{"compound": "Ir (iridium)", "space_group": "Fm3̄m", "system": "free-standing 1.77 nm thick (110) film, number of atomic layers N = 13", "method": "PBEsol + non-self-consistent spin-orbit coupling on rescaled r²SCAN geometries", "density of states at the Fermi level [states/(eV atom)]": 1.07}
{"compound": "amorphous In-Ga-Zn oxide (In:Ga:Zn = 1:3:2)", "system": "O atom (bonded to 2 Ga and 1 Zn; 3.65 Å from the defect) at interstitial H (charge -1; as H on metal; nearest metals Zn at 1.6 Å, Ga at 1.8 Å, Zn at 2.8 Å, Zn at 2.9 Å and Ga at 2.9 Å)", "method": "LAK on r²SCAN geometries", "remark": "such values missed their lab check; a learned potential made the glass; usually not the lowest form at this charge", "C_Q(¹⁷O) [MHz]": 5.22}
{"compound": "Ge–Hf pair (neutral atoms, isolated)", "system": "lowest potential curve found, separated-atom asymptote set to zero", "method": "scalar-relativistic PBE0", "remark": "not checked against measurements; lacks spin-orbit coupling, which matters here", "E_int at R = 1.6 Å [eV]": 11.00, "E_int at R = 1.8 Å [eV]": 2.893, "E_int at R = 2 Å [eV]": -0.781, "E_int at R = 2.2 Å [eV]": -2.179}
{"compound": "rhombohedral perovskite LAO", "system": "Hᵢ-Hᵢ, most favourable atomic arrangement for each defect charge", "method": "HSE06", "remark": "rough, as the host's stress is far from linear; not checked against measurements", "relaxation volume of the defect with charge +2, electron chemical potential at the VBM [Å^3]": 8.1, "defect relaxation volume in charge state +2 at E_F = E_CBM [Å^3]": 5.2, "strain derivative of the defect formation energy, dE_f/dε, for biaxial tension in the (001) plane, q = +2, E_F at the VBM [meV/%]": -161, "rate of change of the formation energy with uniaxial-stress tensile strain along [100], q = +2, Fermi energy at the valence band edge, lowest value over orientations [meV/%]": -99, "formation energy change per unit tensile strain under [100] uniaxial stress, highest value over orientations, q = +2, E_F at the valence band maximum [meV/%]": 70}
{"compound": "amorphous TiO₂ surface bearing 4.1 OH groups per nm²", "system": "reaction C2H5O* + H2O → EtOH + OH* at a full inhibitor layer of ethanol (bound by EtOH + OH* → C2H5O* + H2O; 4.1 per nm²), 1.46 nm² periodic slab model", "method": "r²SCAN+rVV10", "remark": "one patch of a glass that a learned potential made", "Bader partial charge on the reacting Ti atom in the transition-state structure [e]": 2.35, "Bader partial charge on the reacting H atom in the transition-state structure [e]": 0.62}
{"compound": "electron-attachment-induced OH loss from gas-phase GaF₂(OH) giving GaF₂⁻", "method": "PBE0-D3(BJ)//ωB97X-D3(BJ)", "remark": "not checked against measurements", "thermochemical threshold at 0 K [eV]": 1.27}
{"compound": "gas-phase reaction Ta(NtBu)(OiPr)3 → Ta(NtBu)(OiPr)2 + OiPr", "method": "a collision-limit estimate on ωB97M(2)//PBE0-D3(BJ)", "remark": "not checked against measurements", "log10(k∞,max/s⁻¹) at 200 °C": -32.1, "log10(k∞,max/s⁻¹) at 300 °C": -22.7, "log10(k∞,max/s⁻¹) at 400 °C": -16.1}
{"compound": "Hf(OiPr)4 adsorbed on amorphous Si3N4 with 4.3 NH2 and 4.3 NH per nm²", "system": "molecular adsorption, coverage 0.43 nm⁻²", "method": "r²SCAN+rVV10", "remark": "partly dissociated, with a bond stretched by over 18%; one small patch, and a learned potential made the glass; the surface is metastable, as it has a lower form; a bond of the surface opens", "shortest Hf(adsorbate)-N(surface) bond length [angstrom]": 2.28, "shortest O(adsorbate)-Si(surface) bond length [angstrom]": 1.70, "largest Hf-O bond length change upon adsorption [angstrom]": 0.374, "largest C-O bond length change upon adsorption [angstrom]": 0.068}
{"compound": "gaseous WF5", "system": "name: tungsten pentafluoride", "method": "binary-encounter-Bethe (BEB) theory on Hartree-Fock orbitals with an ωB97M-V threshold", "remark": "not checked against measurements; Hartree-Fock's electronic state may differ from DFT's", "maximum total EI cross section [Å²]": 8.00, "electron energy at the peak of the ionisation cross section [eV]": 125}
{"compound": "bare monoclinic HfO2(-111)", "system": "one impact of a neutral 50 eV Ar atom, incident along the normal, aimed at a point 0.1 Å from the highest Hf atom, on a line that passes 1.69 Å from O at the top and 0.10 Å from Hf 0.9 Å below the top, slab at 0 K, depths below the host's highest atom, negative above it", "method": "r²SCAN molecular dynamics", "remark": "the pseudopotentials make the closest collision's repulsion too high; one trajectory, not a mean", "depth of the incident particle at 0.8 fs [angstrom]": -3.52, "depth of the incident particle at 5 fs [angstrom]": -2.87, "depth of the incident particle at 9.2 fs [angstrom]": -2.22, "depth of the incident particle at 13.4 fs [angstrom]": -1.57, "depth of the incident particle at 17.7 fs [angstrom]": -0.93, "depth of the incident particle at 22.8 fs [angstrom]": -0.42}
{"compound": "clean NiAl(110) surface", "system": "C atom (bonded to 2 O and C) of intact adsorbed acetic acid, θ = 1.08 nm⁻²", "method": "RPBE ΔSCF on r²SCAN+rVV10 geometries", "remark": "not checked against measurements; at best metastable, as a reacted form is lower", "binding-energy shift ΔE_B of the C 1s level from that of C bound to 2 O and one C in gaseous AcOH after addition of the adsorbate-free surface's work function φ [eV]": -2.75}
{"compound": "amorphous In2O3", "system": "In atom (bonded to 5 O at 2.09 to 2.16 Å), defect-free, quenched sample 3", "method": "LAK on r²SCAN geometries", "remark": "such values missed their lab check, which had only other elements; a learned potential made the glass; the sign means little, as η is near 1", "¹¹⁵In C_Q [MHz]": -184}
{"compound": "a-GaZnO (Ga:Zn = 1:5)", "system": "Ga atom (bonded to 4 O; 3.72 Å from the defect) at an O vacancy holding one H (charge +1; as H on metal; the missing O was bonded to 2 Ga and 1 Zn; nearest metals Ga at 1.7 Å, Zn at 1.8 Å, Ga at 3.0 Å, Zn at 3.5 Å and Zn at 3.5 Å)", "method": "HSE06 on r²SCAN geometries", "remark": "such values missed their lab check; a learned potential made the glass; includes a lasting rearrangement of the glass", "NQCC C_Q for Ga-71 [MHz]": 18.5}
{"compound": "Mg-doped tetragonal (P42/nmc) Hf₀.₅Zr₀.₅O₂ with Mg on 9.38% of cation sites and compensating vacancies on 4.69% of O sites", "system": "no applied stress, one SQS realization with cell contents Zr₁₅Hf₁₄Mg₃O₆₁", "method": "r²SCAN+rVV10", "average QTAIM atomic charge of Mg [e]": 1.77, "average QTAIM atomic charge of Hf [e]": 2.72, "average QTAIM atomic charge of Zr [e]": 2.69, "average QTAIM atomic charge of O [e]": -1.37}
{"compound": "sapphire (aluminum oxide)", "system": "Zn_Al-Vac_O, in the q = -1 charge state", "method": "r²SCAN", "Bader charge of one Al atom 4.7 Å from the defect center [e]": 2.52}
{"compound": "Co(iPr-dad)2 adsorbed on Co/Si-terminated CoSi(100) precovered with 20.5 Co per nm²", "system": "1.56 nm² cell, iPr-dad: 1,4-diisopropyl-1,4-diazabutadiene", "method": "optB88-vdW//rev-vdW-DF2", "remark": "the same calculation in rev-vdW-DF2 missed its lab check on clean surfaces", "adsorption energy ΔE_ads (exothermic negative) [eV]": -4.50}